B1 lead monotelluride by r2SCAN+rVV10 => total magnetic moment per atom 0.0 μB/atom
monoclinic AlAuGeSe4 (space group Pc) by r2SCAN meta-GGA => total magnetic moment per atom 0.0 μB/atom
trigonal caesium hexafluorohafnate (space group P-3m1) by rev-vdW-DF2 => total magnetic moment per atom 0.0 μB/atom
hexagonal potassium lanthanum sulfide (space group P6_3/mmc) by r2SCAN+rVV10 => total magnetic moment per atom 0.0 μB/atom
tsumoite (bismuth monotelluride) by rev-vdW-DF2 => total magnetic moment per atom 0.0 μB/atom
tetragonal ZrCu2TeI4 (space group I4) by r2SCAN+rVV10 => total magnetic moment per atom 0.0 μB/atom
Cs2SrI2Cl2 (space group I4/mmm) by r2SCAN+rVV10 => total magnetic moment per atom 0.0 μB/atom
orthorhombic NiLiB (space group Cmcm) by r2SCAN meta-GGA => total magnetic moment per atom 0.0 μB/atom